* clean (100) surface of TiN, surface Ti atom (bonded to 5 N, and to O of the adsorbate; 0.2 Å above the adsorbate-free surface's top heavy atom) beside the adsorbed product of the step MoO2Cl2 → MoO2Cl* + Cl*, 0.86 nm⁻² coverage: PBEsol ΔSCF on r²SCAN+rVV10 geometries (remark: its lab check passed, but had no case like this; its calibration, in a metal, may not carry over; the product may have lower forms) Ti 2p3/2 BE (vs. EF, one-point calibration to experiment) 455.29 eV
* bare C54-phase TiSi2(001), surface Ti atom (bonded to 8 Si, and to I of the adsorbate; 0.1 Å above the adsorbate-free surface's top heavy atom; one of 2 alike) beside reacted SiH2I2 (split into SiH2 (on Si and Ti) and 2 × I (on Ti)), 0.64 nm⁻² coverage: r²SCAN ΔSCF on r²SCAN+rVV10 geometries (remark: its lab check passed, but had no case like this; the thin slab distorts; the surface is metastable, as it has a lower form; its calibration, in a metal, may not carry over; other products may be lower) Ti 2p3/2 BE (vs. EF, one-point calibration to experiment) 454.07 eV